According to BEEF-vdW on rescaled rev-vdW-DF2 geometries, near-surface F diffusion into the Sc-terminated ScSi(010) slab (axes c < a < b, the most weakly bound atom of an adsorbed layer of 5.2 F atoms/nm² (3 per cell), with the others left on the surface, from its most stable site up to 2.15 Å deep to that 2.15 to 4.3 Å deep) (remark: not checked against measurements; not the effective barrier, as the route passes a lower minimum that would trap the atom) has an energy of the saddle point relative to the starting site, without zero-point energy of 0.13 eV. At the G0W0@ωB97X-D3(BJ)//ωB97X-D3(BJ) level, gaseous Ir(NH2) (name: amidoiridium) (remark: not checked against measurements) shows an electron binding energy of occupied level 1, numbered downward from the highest with degenerate levels taken together of 7.7 eV, an electron binding energy of occupied level 2, numbered downward from the highest with degenerate levels taken together of 8.3 eV, an electron binding energy of occupied level 3, numbered downward from the highest with degenerate levels taken together of 8.6 eV, an electron binding energy of occupied level 4, numbered downward from the highest with degenerate levels taken together of 9.2 eV, an electron binding energy of occupied level 5, numbered downward from the highest with degenerate levels taken together of 9.4 eV and an electron binding energy of occupied level 6, numbered downward from the highest with degenerate levels taken together of 9.8 eV. At the PBEsol on rescaled r2SCAN geometries level, the C-N pair (interstitial C and interstitial N) in Co (space group Fm-3m) (108-site supercell, 3.70 Å apart, sharing 1 host neighbour, C beside 6 Co, N beside 6 Co) (remark: not checked against measurements) shows a pair binding energy (positive when binding is favorable) of -0.187 eV. According to r²SCAN, interstitial oxygen at an a-type threading edge dislocation (TED) in AlN (space group P6_3mc, No. 186) (Burgers vector 1/3⟨11-20⟩, line along [0001], glide plane (1-100), core structure: 4 ring, one defect per 10.0 Å of line) has a shortest interatomic distance to O at the core in charge state -1 of 1.75 angstrom, a Loewdin partial charge of the oxygen atom at the dislocation core, for overall defect charge -1 of -0.82 e, a Hirshfeld-projected atomic moment of oxygen at the dislocation core for defect charge -1 of 0.02 μ_B, a lowest-energy site to core center distance (q = -1) of 2.1 angstrom and an excess Voronoi volume of its most stable site in the clean dislocation core, for charge state -1 of -2.4 %. At the RPBE//r2SCAN+rVV10 level, the reaction GeH3SiH3(g) + H* → GeH3* + SiH4(g) (exchange with a surface group; the molecule's Ge atom gives one of its own H atoms to the leaving group, and takes the surface's) at a surface Ge atom on H-covered Ge(110) (1.36 nm² cell) (remark: not checked against measurements) shows an activation barrier from the adsorbed state of 1.41 eV, a relative energy of the transition state (zero = separated reactants) of 1.58 eV, an activation energy of the reverse reaction starting from the adsorbed products of 1.57 eV and an energetic span of the reaction path, desorption included (largest rise from any state to a later one) of 1.58 eV. According to r2SCAN ΔSCF on r2SCAN+rVV10 geometries, a Cl atom (bonded to 3 Pt of the surface) of the adsorbed product of the step TaCl5 → TaCl4* + Cl* on bare Pt(111) (coverage 0.94 per nm²) (remark: not checked against measurements; the program warned about the relaxation's electronic state; the product may have lower forms) has a ΔEB(Cl 2p3/2) + Φ(adsorbate-free surface), relative to the average over 5 Cl bonded to Ta in gaseous TaCl5 of -1.80 eV, an initial-state part of the Cl 2p3/2 shift (relative to Cl bonded to Ta in gaseous TaCl5, a mean over 5 such atoms, after adding the adsorbate-free surface's work function) of 1.34 eV and a final-state (screening) part of the Cl 2p3/2 shift (relative to Cl bonded to Ta in gaseous TaCl5, a mean over 5 such atoms, after adding the adsorbate-free surface's work function) of -3.14 eV. According to ωB97M-V/SMD//B3LYP-D4, the aqueous-phase oxidation of Ge(SiH3)(OH)2-SiH3 (a model cluster for SiGe) with H2O2 at the Ge-Si bond (etchant conc. 1 M, multistep oxidation, 0 extra explicit H2O) (remark: this method missed its lab check) has a relative free energy of intermediate 3 with respect to the isolated reactants (bond broken and not replaced, at 25 °C) of 31.3 kJ mol⁻¹, a Gibbs energy of the fourth transition state relative to the separated reactants (Ge-O forms, O-O breaks and H transfer, 25 °C) of 82.9 kJ/mol and a free energy of the product complex with respect to the isolated reactants at 25 °C of -448.3 kJ mol⁻¹. At the LDA level, P42/nmc tetragonal Hf0.5Zr0.5O2, Ba on 6.25% of cation sites, compensating O vacancies on 3.12% of O sites (εxx = εyy = 0% referred to the polar phase's (001) plane, this phase's own lowest-energy orientation, one SQS realization, Hf15Zr15Ba2O62) (remark: not checked against measurements; the tetragonal cell is distorted, and is tetragonal only on average) shows a tr(ε∞)/3 of 5.25. According to r²SCAN, an O atom (bonded to 3 In and 1 Zn; 2.88 Å from the defect) at an O vacancy holding two H (charge +2; as one H on metal and a hydroxyl; the missing O was bonded to 2 In, 1 Ga and 1 Zn; nearest metals Zn at 1.8 Å, Ga at 1.9 Å, In at 2.8 Å, In at 2.8 Å and In at 3.2 Å) in amorphous phase of In-Ga-Zn-O with 3:2:1 cation stoichiometry (remark: such values missed their lab check; a learned potential made the glass; the sign means little, as η is near 1) has a NQCC C_Q for ¹⁷O of 1.90 MHz and an EFG asymmetry parameter η of 0.90. According to r2SCAN+rVV10//rev-vdW-DF2, NiCl* on CH3-precovered Ni-terminated δ-Ni2Si(100) (cell axes ordered b < a < c, 7.6 CH3 per nm²) (slab area 1.05 × 10⁻¹⁴ cm² per cell) (remark: the same calculation in rev-vdW-DF2 missed its lab check on clean surfaces; the surface itself rearranges; the layer rearranges into a higher form than its reference, and a lower one may exist; the search may have missed a lower arrangement of the layer) has a ΔEf (vs. Ni(s), HCl(g), H2(g)) of -0.20 eV and a shift in adsorption energy vs. the clean surface (positive if weaker) of 1.25 eV. According to r2SCAN+rVV10, the reaction Hf-O + H2S → Hf-SH + H-O of one molecule with one Hf-O bond in HfSiO4 with an amorphous structure (after reaction at one 2.09 Å bond chosen for a low-lying TS, a site with 6 O neighbors on the attacked Hf and 3 Hf on the leaving O, at 97° and 151° to the bond) (remark: a learned potential made the glass; other bonds change too; the attacked bond doesn't fully break) has a Bader charge on the attacked Hf atom of 2.55 e, an atoms-in-molecules (AIM) net charge of the leaving oxygen of -1.33 e, a Bader charge on the S atom of the molecule of -0.58 e and an AIM charge on the hydrogen atom being transferred of 0.58 e. According to PBEsol ΔSCF on r2SCAN+rVV10 geometries, a surface Cu atom (bonded to O, and to O of the adsorbate; 0.6 Å below the adsorbate-free surface's top heavy atom) beside intact adsorbed EtOH on clean Cu2O(111) slab (θ = 0.81 nm⁻²) (remark: its lab check passed, but had no case like this; another termination may be more stable; the surface is metastable, as it has a lower form; includes a rearrangement of the slab; its calibration, in a metal, may not carry over; less sure for a transition metal in a compound) has a Cu 2p3/2 binding energy (referenced to the vacuum level of the adsorbate-free surface, calibrated to one measured line) of 937.68 eV.